{"formula": "reactant complex of the gas-phase abstraction MoH2(EtCp)2 + OH → MoH2(cyclo[C(CH2CH2)CHCHCHCH])(EtCp) + H2O", "case": "doublet", "xc": "ωB97M-V//ωB97X-D3(BJ)", "remark": "not checked against measurements", "enthalpy change from the free reactants at 298 K [kJ mol⁻¹]": -137.2}
{"formula": "an intermediate of the gas-phase oxidative addition Ir(C2H4)Cp + CH4 → IrH(C2H4)(CH3)Cp", "case": "singlet, with both the old and the new bonds", "xc": "PBE0-D3(BJ)//ωB97X-D3(BJ)", "remark": "not checked against measurements", "enthalpy change from the free reactants at 298 K [kJ mol⁻¹]": -31.3}
{"formula": "exit-channel complex of the gas-phase RhF6 + Zn(C2H5)2 → Rh(C2H5)F5 + Zn(C2H5)F ligand exchange", "case": "quartet", "xc": "PW6B95-D3(BJ)//ωB97X-D3(BJ)", "remark": "not checked against measurements", "enthalpy change from the free reactants at 298 K [kJ mol⁻¹]": -533.3}
{"formula": "product complex of the gas-phase abstraction Pt(MeCp)(CH3)3 + O → Pt(cyclo[C(CH2)CHCHCHCH])(CH3)3 + OH", "case": "triplet", "xc": "PW6B95-D3(BJ)//ωB97X-D3(BJ)", "remark": "not checked against measurements", "enthalpy change from the free reactants at 298 K [kJ mol⁻¹]": -64.7}
{"formula": "the reactant complex of the gas-phase addition MoO2(acac)2 + SiH2Cl2 → MoO(SiH2ClO)(acac)2Cl", "case": "singlet; acac: acetylacetonate", "xc": "ωB97M-V//ωB97X-D3(BJ)", "remark": "not checked against measurements", "enthalpy change from the free reactants at 298 K [kJ mol⁻¹]": -28.3}
{"formula": "exit-channel complex of the gas-phase BCl2CH3 + Al(CH3)3 → BCl(CH3)2 + Al(CH3)2Cl ligand exchange", "case": "singlet", "xc": "PBE0-D3(BJ)//ωB97X-D3(BJ)", "remark": "not checked against measurements", "enthalpy change from the free reactants at 298 K [kJ mol⁻¹]": -156.0}
{"formula": "initial complex formed between NbBr5 and H2O2 in the gas phase before protolytic cleavage to Nb(OOH)Br4 and HBr", "case": "singlet", "xc": "ωB97M-V//ωB97X-D3(BJ)", "remark": "not checked against measurements", "enthalpy change from the free reactants at 298 K [kJ mol⁻¹]": -62.1}
{"formula": "exit-channel complex of the gas-phase AlH2F + SiH4 → AlH3 + SiH3F ligand exchange", "case": "singlet", "xc": "PW6B95-D3(BJ)//ωB97X-D3(BJ)", "remark": "not checked against measurements", "enthalpy change from the free reactants at 298 K [kJ mol⁻¹]": 22.9}
{"formula": "reactant adduct in the vapor-phase ligand-exchange step MoI4 + SiH2Cl2 → MoHI3 + SiHCl2I", "case": "triplet", "xc": "ωB97M-V//ωB97X-D3(BJ)", "remark": "not checked against measurements", "enthalpy change from the free reactants at 298 K [kJ mol⁻¹]": -10.7}
{"formula": "reactant adduct in the vapor-phase ligand-exchange step PtF6 + In(CH3)3 → Pt(CH3)F5 + In(CH3)2F", "case": "triplet", "xc": "ωB97M-V//ωB97X-D3(BJ)", "remark": "not checked against measurements; strong spin-orbit coupling is left out", "enthalpy change from the free reactants at 298 K [kJ mol⁻¹]": -433.7}
{"formula": "the reactant complex of the gas-phase insertion Nb(CH3)3Cl2 + SiF2 → Nb(SiF2CH3)(CH3)2Cl2", "case": "singlet", "xc": "r2SCAN-D4//ωB97X-D3(BJ)", "remark": "not checked against measurements", "enthalpy change from the free reactants at 298 K [kJ mol⁻¹]": -21.6}
{"formula": "intermediate of the gas-phase ligand exchange Ti(N(CH3)2)4 + SiH2I2 → Ti(N(CH3)2)3I + SiH2IN(CH3)2", "case": "singlet, with both the old and the new bonds", "xc": "PW6B95-D3(BJ)//ωB97X-D3(BJ)", "remark": "not checked against measurements", "enthalpy change from the free reactants at 298 K [kJ mol⁻¹]": -33.6}
{"formula": "the product complex of the gas-phase protolysis W((CH3)3CN)2(N(CH3)2)2 + N2H4 → W((CH3)3CN)2(N(CH3)2)(NH2NH) + HN(CH3)2", "case": "singlet", "xc": "PW6B95-D3(BJ)//ωB97X-D3(BJ)", "remark": "not checked against measurements", "enthalpy change from the free reactants at 298 K [kJ mol⁻¹]": -35.4}
{"formula": "ReCl5···SiCl2 reactant complex on the gas-phase insertion pathway to Re(SiCl3)Cl4", "case": "triplet", "xc": "PBE0-D3(BJ)//ωB97X-D3(BJ)", "remark": "not checked against measurements; strong spin-orbit coupling is left out", "enthalpy change from the free reactants at 298 K [kJ mol⁻¹]": -55.1}
{"formula": "product complex of the gas-phase ligand exchange Ir(acac)(cod) + TiCl4 → Ir(cod)Cl + Ti(acac)Cl3", "case": "singlet; acac: acetylacetonate, cod: 1,5-cyclooctadiene", "xc": "ωB97M-V//ωB97X-D3(BJ)", "remark": "not checked against measurements", "enthalpy change from the free reactants at 298 K [kJ mol⁻¹]": -115.4}
{"formula": "product complex of the gas-phase protolysis Rh(MeCp)(chd) + PH3 → Rh(PH2)(chd) + MeCpH", "case": "singlet; MeCpH: 1-methylcyclopentadiene, chd: 1,3-cyclohexadiene", "xc": "r2SCAN-D4//ωB97X-D3(BJ)", "remark": "not checked against measurements", "enthalpy change from the free reactants at 298 K [kJ mol⁻¹]": 25.8}